Compound & Symmetry & Functional & Result \\
\hline
Co2AuAl3 & P4/mmm & r2SCAN & plasma frequency 5.83 eV; root mean square (RMS) electron velocity on the Fermi surface 8.20 ×10⁵ m/s; bulk resistivity × electron mean free path 12.7 ×10⁻¹⁶ Ω m²; smallest principal plasma frequency 4.87 eV; largest principal value of ω$_{p}$ 6.26 eV; resistivity × MFP along the best axis 11.1 ×10⁻¹⁶ Ω m² \\
Ba$_{2}$Ta$_{2}$O$_{7}$ & Imma, #74 & r2SCAN & bulk modulus 156 GPa \\
SrRuPdGe$_{2}$ & I$\bar{4}$m2, #119 & r2SCAN & per-atom electron population of the occupied Ru(4d) states 7.6; ruthenium 4d band centre (filled states only, Fermi level at zero) -2.36 eV; per-atom electron population of the occupied Pd(4d) states 9.3; palladium 4d band centre (filled states only, Fermi level at zero) -4.05 eV; per-atom electron population of the occupied Ge(4s) states 1.5; germanium 4s band centre (filled states only, Fermi level at zero) -9.05 eV \\
beta-PbO$_{2}$ & - & r2SCAN & ε″ (interband, 3 eV) 2.5; ε″ (interband, 5 eV) 5.2 \\
Y$_{4}$RuRh & I4$_{1}$/amd, #141 & r2SCAN & principal EFG component V$_{zz}$ at the Ru site -0.31 ×10²¹ V/m²; asymmetry parameter η of the Ru EFG tensor 0.00; magnitude of e²qQ/h at the Ru site 3.41 MHz; highest-frequency Ru NQR line 1.02 MHz; principal EFG component V$_{zz}$ at the Rh site 0.33 ×10²¹ V/m²; asymmetry parameter η of the Rh EFG tensor 0.00 \\
Y$_{2}$Mg$_{3}$Au$_{4}$ & P$\bar{3}$m1, #164 & r2SCAN & bulk modulus 77 GPa \\
Na$_{3}$Sc$_{3}$IrO$_{8}$ & R$\bar{3}$m, #166 & r2SCAN & NN Ir–O separation 2.05 Å; NN Sc–O separation 2.11 Å; NN Na–O separation 2.41 Å \\
BaMg$_{3}$Cu & Pm$\bar{3}$m, #221 & r2SCAN & Re ε$_{r}$ at 633 nm wavelength -0.55; ε″(633 nm) 23 \\